{"formula": "amorphous In-Zn-O with In:Zn = 1:1", "case": "Zn atom (bonded to 4 O; 3.32 Å from the defect) at an O vacancy (charge 0; the missing O was bonded to 3 In; nearest metals In at 1.8 Å, In at 1.9 Å, In at 2.7 Å, Zn at 3.0 Å and Zn at 3.3 Å)", "xc": "HSE06 on r2SCAN geometries", "remark": "such values missed their lab check; a learned potential made the glass", "quadrupole coupling C_Q of ⁶⁷Zn [MHz]": 17.4}
{"formula": "trigonal Ni2Al3(10-10) slab", "sg": "P-3m1", "case": "outer planes as cut: AlNi/AlNi/Al/AlNi at depths of 0.0/1.2/2.3/3.5 Å, axes: 4.0 × 4.0 × 4.9 Å", "xc": "RPBE//rev-vdW-DF2", "remark": "not checked against measurements", "surface energy (at mid-range chemical potentials) [J/m2]": 1.85}
{"formula": "a-AlF3", "case": "reaction AlCl* + 2 F* → Al vacancy + AlF2Cl(g) at a top Al atom (originally bonded to 5 F), 1.39 nm² cell", "xc": "HSE06-D3(BJ)//r2SCAN+rVV10", "remark": "not checked against measurements; one site of one small amorphous model", "desorption energy of the etch product [eV]": 3.85}
{"formula": "silicon", "case": "Zn_Si–Cu_i, in its lowest form at each charge", "xc": "DFT-r2SCAN", "relaxation volume (charge -1, Fermi level at the valence band top) [Å³]": 5.8, "relaxation volume (charge -1, Fermi level at the conduction band bottom) [Å³]": 8.7, "slope of the formation energy with tensile biaxial strain in the (001) plane (charge -1, Fermi level at the valence band top) [meV/%]": -45, "slope of the formation energy with tensile strain under uniaxial stress along [110] (charge -1, Fermi level at the valence band top, minimum over orientations) [meV/%]": -30, "slope of the formation energy with tensile strain under uniaxial stress along [110] (charge -1, Fermi level at the valence band top, maximum over orientations) [meV/%]": -11}
{"formula": "Al2O3(0001) (α phase, clean surface)", "case": "surface Al atom (bonded to 3 O, and to F of the adsorbate; 0.2 Å above the adsorbate-free surface's top heavy atom) beside intact adsorbed CHF3, coverage 0.73 per nm²", "xc": "r2SCAN ΔSCF on r2SCAN+rVV10 geometries", "remark": "its lab check passed, but had no case like this", "core-level Al 2p3/2 binding-energy shift (relative to the substrate's own line) [eV]": 0.35, "initial-state part of the Al 2p3/2 shift (relative to the substrate's own line) [eV]": -0.16, "final-state (screening) part of the Al 2p3/2 shift (relative to the substrate's own line) [eV]": 0.51}
{"formula": "second transition state in the aqueous cleavage of the Si-O bond of Si(OH)3-OSi(OH)3 (a cluster model of SiO2) by acid hydrolysis with H3O⁺", "case": "2 further explicit waters, etchant at 1 mol/L, associative path; at this point: Si-O breaks and H transfer", "xc": "ωB97M-V/SMD//B3LYP-D4", "Si-O Wiberg bond order (bond to the leaving group)": 0.23, "intrinsic atomic orbital charge on the central Si [e]": 1.92, "intrinsic atomic orbital charge on the leaving O [e]": -0.87}
{"formula": "gas-phase reaction HfCl4 + SiH3OSiOSiH3 → Hf(SiCl(OSiH3)2)Cl3", "case": "second reactant: a molecular model of a twofold Si, which is a silylene; surface modeled: silica", "xc": "ωB97M-V//ωB97X-D3(BJ)", "Eckart tunneling factor at the highest transition state (100 °C)": 1, "Eckart tunneling factor at the highest transition state (200 °C)": 1, "Eckart tunneling factor at the highest transition state (300 °C)": 1, "Eckart tunneling factor at the highest transition state (400 °C)": 1}
{"formula": "cubic ruthenium monosilicide(111) slab", "sg": "Pm-3m", "case": "outer planes as cut: Si/Ru/Si/Ru at depths of 0.0/0.8/1.7/2.5 Å", "xc": "r2SCAN+rVV10//rev-vdW-DF2", "remark": "not checked against measurements", "work function [eV]": 5.12}
{"formula": "clean Au(111)", "case": "ordered monolayer of the phosphonic acid C8H19O3P (R-PO(OH)2 → RPO3H* + ½ H2, R = octyl), 3.92 molecules per nm², 2 per cell", "xc": "rev-vdW-DF2", "remark": "not checked against measurements; without the herringbone reconstruction", "reaction energy per molecule (from the uncoated surface and the gas, negative if favourable) [eV]": -0.99, "reaction energy per area (from the uncoated surface and the gas, negative if favourable) [eV/nm²]": -3.9, "work function of the uncoated surface [eV]": 5.49}
{"formula": "clean Cu(111)", "case": "reaction [C2H3O2]* + Hf(NEtMe)4 → NEtMe* + [C2H3O2]Hf(NEtMe)3* (Hf(NEtMe)4 = tetrakis(ethylmethylamido)hafnium) at a full inhibitor layer of acetic acid (bound by AcOH → C2H3O2* + ½ H2; 6.7 per nm²), less one molecule per cell,, 1.48 nm² cell, gas at 10 Pa", "xc": "transition-state theory on rev-vdW-DF2//r2SCAN+rVV10", "remark": "not checked against measurements; an unconfirmed saddle; with estimated vibrations", "log10 of the rate constant of the reaction from the adsorbed state in s⁻¹ (250 °C)": -4.4}
{"formula": "the sublimation Ga2Br6(s) → Ga2Br6(g)", "case": "molecular crystal, space group P21/c, 2 formula units per primitive cell", "xc": "rev-vdW-DF2", "remark": "this method missed its lab check on differences between like compounds; this functional's sublimation energies depend on the pseudopotentials", "static sublimation energy (no vibrations) [kJ/mol]": 100.4, "sublimation enthalpy at 298 K [kJ/mol]": 95.5, "energy to separate the crystal into unrelaxed molecules [kJ/mol]": 100.8, "energy change of a free molecule on relaxing from its shape in the crystal [kJ/mol]": -0.4}
{"formula": "amorphous Si3N4 with 4.3 NH2 and 4.3 NH per nm²", "case": "reaction N-H* + Hf(NMe2)4 → N-Hf(NMe2)3* + HNMe2 (Hf(NMe2)4 = tetrakis(dimethylamido)hafnium) at a full inhibitor layer of acetylacetone (enol) (bound by Hacac + NH2* → C5H7O2* + NH3; 3.4 per nm²), 1.16 nm² cell", "xc": "r2SCAN+rVV10", "remark": "not checked against measurements; from a constrained structure, not a true saddle; its edge-sharing tetrahedra may be unusually reactive; one patch of a glass that a learned potential made; the slab has a lower form", "transition-state energy (relative to the separated reactants) [eV]": 4.83, "activation barrier (from the adsorbed state) [eV]": 5.86, "shift of the transition-state energy by the inhibitor (inhibited less uninhibited surface, each at its best site) [eV]": 5.74}
{"formula": "Al at the coincidence interface of Ir(111) with bcc Ta(110)", "case": "most stable site, one solute atom per 0.77 nm², matched at 6:5 surface cells, rotated by 19.5°, Ta strained by 0.8% and -1.3%", "xc": "DFT-r2SCAN", "remark": "an idealized interface, with no sites tried inside the Ta", "shortest Al-Ir distance from the solute [Å]": 2.64, "Bader charge of the Al solute [e]": 2.29, "Voronoi volume of the Al solute [Å³]": 14.2}
{"formula": "amorphous InGaZnO4", "case": "In atom (bonded to 6 O; 3.92 Å from the defect) at an O vacancy holding two H (charge 0; as two H on metals; the missing O was bonded to 1 Ga and 2 Zn; nearest metals Zn at 1.5 Å, Zn at 2.7 Å, Zn at 2.8 Å, Zn at 3.5 Å and Ga at 3.5 Å)", "xc": "DFT-r2SCAN", "remark": "not checked against measurements; a learned potential made the glass; the structure isn't a minimum in HSE06; includes a lasting rearrangement of the glass; with the core hole its sign may differ", "initial-state In 1s binding-energy shift (relative to its element's mean in the defect-free film) [eV]": -0.03, "initial-state In 1s binding-energy shift (relative to the same atom without the defect) [eV]": 0.15}
{"formula": "gas-phase dissociative ionization e⁻ + Nb(O)Me3 → NbMe3⁺ + O + 2 e⁻", "xc": "B2GP-PLYP-D3(BJ)//ωB97X-D3(BJ)", "remark": "not checked against measurements", "thermochemical threshold energy at 0 K [eV]": 14.62}
{"formula": "the reaction ZnCl* → Zn* + Cl* on Ir(111)", "xc": "rev-vdW-DF2", "remark": "this method puts whole depositions too far uphill", "reaction energy (each species adsorbed separately) [eV]": 0.18}
{"formula": "Ni", "sg": "Fm-3m", "case": "N migration by the interstitial mechanism, path: the lowest for long-range travel", "xc": "DFT-PBEsol", "migration barrier [eV]": 1.47}
{"formula": "H⁺ fragment ion production via e⁻ + SiHClBrI → SiClBrI + H⁺ + 2e⁻ in the gas phase", "xc": "r2SCAN-D4//ωB97X-D3(BJ)", "remark": "not checked against measurements", "thermochemical threshold energy at 0 K [eV]": 17.10}
{"formula": "interstitial C at the (112)[1-10] symmetric tilt grain boundary in θ-CuAl2", "case": "one solute atom per 0.83 nm²", "xc": "RPBE", "remark": "not checked against measurements; the fracture surfaces are metastable", "Rice-Wang change in the work of separation per solute atom (negative if embrittling) (solute at its most stable site on either fracture surface) [eV]": 0.01}
{"formula": "the reaction Mo(PhEt)* → Mo(cyclo[C(CHCH3)CHCHCHCHCH])* + H* on Mo(321)", "case": "PhEt: ethylbenzene", "xc": "harmonic transition-state theory on rev-vdW-DF2", "remark": "this method missed its lab check on barriers; the barrier may be too low, as DFT didn't follow the whole path", "log10 of the forward rate constant in s⁻¹ (200 °C)": 10.0, "log10 of the forward rate constant in s⁻¹ (300 °C)": 10.6, "log10 of the forward rate constant in s⁻¹ (400 °C)": 11.0, "log10 of the backward rate constant in s⁻¹ (300 °C, per site at unit coverages)": 5.2}
{"formula": "dissociation of surface-bound cyclo[CCHCHCHCH] into cyclo[CCCHCHCH]* and H* on NbSi2(10-12) terminated by Si", "xc": "harmonic transition-state theory on rev-vdW-DF2", "remark": "this method missed its lab check on barriers; the surface itself rearranges", "log10 of the forward rate constant in s⁻¹ (200 °C)": 4.5, "log10 of the forward rate constant in s⁻¹ (300 °C)": 6.0, "log10 of the forward rate constant in s⁻¹ (400 °C)": 7.1, "log10 of the backward rate constant in s⁻¹ (300 °C, per site at unit coverages)": 1.8}
{"formula": "V_O with 2 added F near the a-HfO2/a-SiO2 interface", "case": "1.2 Å into the amorphous HfO2 from interface 1", "xc": "DFT-HSE06", "remark": "one site in one model", "net spin moment (charge state 0) [μB]": 0.00}
{"formula": "Si-terminated MnP-type NiSi(001) roughened by 0.5 monolayer of its own atoms on random lattice sites", "case": "mean of 2 samples, cut with its top layer 0.59 Å above the next (Ni) layer, 103 Å² surface cell", "xc": "DFT-r2SCAN", "remark": "not checked against measurements; the bare face reconstructs in this cell", "fraction of reflected electrons that keep their in-plane wavevector": 0.45, "fraction of electrons reflected into another band": 0.39}
{"formula": "N on O's site in amorphous In-Ga oxide (In:Ga = 3:1)", "case": "at an O site originally bonded to In at 2.15 Å, In at 2.16 Å, In at 2.17 Å, In at 2.21 Å, Fermi level at the conduction band minimum, against ½N2 and ½O2", "xc": "DD-PBE0", "remark": "a learned potential made the glass; not checked against measurements, and a related check on crystals missed; one site in one model; includes a lasting rearrangement of the glass", "formation energy (charge +1) [eV]": 6.33}
{"formula": "a free-standing (001) film of 6 cation layers cut from tetragonal (P42/nmc) ZrO2", "case": "indexed on a 3.6 × 3.6 × 5.2 Å cell, with 2 × (O added as a peroxide) on each face per 26 Å² cell", "xc": "r2SCAN+rVV10", "remark": "the same calculation in HSE06 missed its lab check; the k-mesh can miss a band edge", "ionisation energy (from the bulk band edge, mean of both faces) [eV]": 8.34}
{"formula": "otherwise unpassivated GaN(10-10) surface", "case": "reaction N2H4(g) + H* → N2H3* + H2(g) (exchange with a surface group; the molecule's H atom bonds to the surface group's H atom, and the rest of the molecule stays on the surface) at a surface Ga atom, 1.32 nm² cell", "xc": "r2SCAN+rVV10", "Bader charge of the reacting Ga atom at the transition state [e]": 1.68, "Bader charge of the reacting N atom at the transition state [e]": -0.85}
{"formula": "SiH2(NEt2)2 adsorbed on chlorinated monoclinic HfO2(-111), with 2.3 terminal Cl and 6.9 bridging Cl per nm²", "case": "coverage 0.57 per nm², intact", "xc": "r2SCAN+rVV10", "net Bader charge on the adsorbate [e]": 0.02, "vacuum level shift on adsorption [eV]": -0.22}
{"formula": "wurtzite-structure Al0.75Sc0.25N with 6.25% anion-site occupancy by oxygen and 2.08% charge-compensating metal-site vacancies", "case": "(0001) film at -2% biaxial strain, one quasi-random Al35Sc12N45O3 cell, single domain", "xc": "DFT-PBEsol", "remark": "not checked against measurements", "piezoelectric constant e33 [C/m²]": 1.63, "piezoelectric constant e31 [C/m²]": -0.76, "piezoelectric constant e15 [C/m²]": -0.41, "piezoelectric constant e31,f of a clamped film [C/m²]": -1.49}
{"formula": "a single W adatom on one layer of pseudomorphic Ta on W(110)", "xc": "transition-state theory on PBEsol with r2SCAN+rVV10's prefactor", "remark": "not checked against measurements; the added element's arrangement is assumed", "rate per path of hopping in the easiest direction (25 °C) [s⁻¹]": 25, "rate per path of hopping in the easiest direction (100 °C) [s⁻¹]": 3800, "rate per path of hopping in the easiest direction (250 °C) [s⁻¹]": 1.2e+06, "rate per path of hopping in the easiest direction (400 °C) [s⁻¹]": 2.8e+07}
{"formula": "the aqueous cleavage of the Si-O bond of Si(OH)2-O in the ring Si(OH)2O(Si(OH)2O)3 (a cluster model of SiO2) by acid hydrolysis with H3O⁺", "case": "3 further explicit waters, etchant at 1 mol/L, associative path", "xc": "ωB97M-V/SMD//B3LYP-D4", "remark": "this method missed its lab check; the change with temperature is unreliable; probably too high, as the hydronium must stay beside the bond", "Gibbs energy barrier at 80 °C (largest rise from the reactants or any minimum reached first) [kJ/mol]": 95.3, "log10 of the Eyring rate per bond in s⁻¹ (80 °C, 1 mol/L of etchant)": -1.2, "Gibbs energy barrier at 160 °C (largest rise from the reactants or any minimum reached first) [kJ/mol]": 113.1, "log10 of the Eyring rate per bond in s⁻¹ (160 °C, 1 mol/L of etchant)": -0.7}
{"formula": "wurtzite ZnO with Mg on 16.7% of the cation sites", "case": "(0001) film at +1% biaxial strain, one quasi-random Zn40Mg8O48 cell, uniform polarization reversal through the layered hexagonal structure", "xc": "r2SCAN+rVV10", "remark": "this method missed its lab check; real films switch at far lower fields", "intrinsic coercive field from the path's steepest slope (forward) [MV/cm]": 20.9, "intrinsic coercive field from the path's steepest slope (backward) [MV/cm]": 20.9}
{"formula": "gallium-doped wurtzite Al0.67Sc0.33N (8.33% of cation sites)", "case": "stress-free, one quasi-random Al28Sc16Ga4N48 cell, single domain", "xc": "DFT-r2SCAN", "remark": "not checked against measurements", "piezoelectric constant e33 [C/m²]": 2.35, "piezoelectric constant e31 [C/m²]": -0.70, "piezoelectric constant e15 [C/m²]": -0.24, "piezoelectric constant e31,f of a clamped film [C/m²]": -2.11}